the gas-phase dissociative ionization e⁻ + AlHPh → AlPh⁺ + H + 2 e⁻; CCSD(T)//ωB97X-D3(BJ) (remark: not checked against measurements); thermochemical threshold energy at 0 K 9.64 eV
elementary step HCl* → Cl* + H* on I/Rh(111) (I precoverage 6.0 nm⁻²), simulation cell of 1.01 nm² in the surface plane; r2SCAN+rVV10//rev-vdW-DF2 (remark: not checked against measurements; the slab's lower magnetic state isn't used); reaction energy (each species adsorbed separately) -0.81 eV
hydrogenated amorphous silicon carbonitride (SiCN:H) with 39% H (modelled as Si36N22C28H54), reaction Si-H + CH3OH → Si-OCH3 + H2 of one molecule with one Si-H bond, at one 1.5 Å bond picked for a low transition state, with the attacked Si bonded to 2 H, 1 N and 1 C, and the leaving H to 1 Si; PBE0-D3(BJ) on r2SCAN+rVV10 geometries (remark: the same calculation in r2SCAN+rVV10 missed its lab check on reaction energies; the glass is a bond-switching model); reaction energy (from the free gas and the empty glass, with the by-product removed to the gas, negative if favourable) -0.98 eV
gaseous InCl2(NH3), name: amminedichloroindium; ωB97M-V//ωB97X-D3(BJ); change in the cation's energy on relaxing from the neutral's geometry -1.16 eV; change in the anion's energy on relaxing from the neutral's geometry -0.79 eV
amorphous SiO2 surface bearing 4.1 OH groups per nm², reaction O-H* + SiH4 → O-SiH3* + H2, surface cell area 1.45 nm², p = 10 Pa; transition-state theory on r2SCAN+rVV10 (remark: this method missed its lab check on sticking probabilities; one patch of a glass that a learned potential made; the slab has a lower form); Arrhenius activation energy of the reaction from the adsorbed state (250 °C) 1.32 eV; log10 of the prefactor of the reaction from the adsorbed state in s⁻¹ (250 °C) 10.7; log10 of the rate constant of the reaction from the adsorbed state in s⁻¹ (250 °C) -2.1; log10 of the reverse rate constant in s⁻¹ (250 °C) -10.8; log10 of the reaction probability per collision (250 °C) -14.1
Si in place of one Mo atom 4.6 Å below the Mo/Si-terminated tetragonal MoSi2(110) surface; rev-vdW-DF2 (remark: this method missed its lab check on pure metals); substitution energy (Si taken from solid Si, Mo returned to solid Mo) 4.41 eV
N2H4* + Cl* → NH2NH* + HCl* on Ir(111); harmonic transition-state theory on RPBE//rev-vdW-DF2; log10 of the backward rate constant in s⁻¹ (300 °C, per site at unit coverages) 12.6
the reaction Ni(EtCp)* → Ni* + (EtCp)* on Ni/Si-terminated NiSi(111); harmonic transition-state theory on RPBE//rev-vdW-DF2 (remark: the saddle has no imaginary mode on a rigid slab; DFT didn't follow the whole path); log10 of the forward rate constant in s⁻¹ (200 °C) 0.4; log10 of the forward rate constant in s⁻¹ (300 °C) 2.5; log10 of the forward rate constant in s⁻¹ (400 °C) 4.0; log10 of the backward rate constant in s⁻¹ (300 °C, per site at unit coverages) 2.7